Calculated properties

At the GGA-PBE level, the (11-20) surface of MnHgTe2 (space group R3m) (9.1 Å film) (remark: not the ground state) shows a highest spin magnetic moment among all atomic sites of 4.227 μB.
According to GGA-PBE, Ga_C (next to 4 C) in SiC (space group No. 25) (+2.4% (010) epitaxial strain, dopant fraction 1/16) has a unit cell dimension a of 2.970 Å, a cell length b of 6.687 Å, a cell parameter along the c axis of 4.484 Å, an average distance from the impurity site to the 4 nearest atoms of 2.062 Å and a per-atom volume change ΔV/V0 of 0.061 %.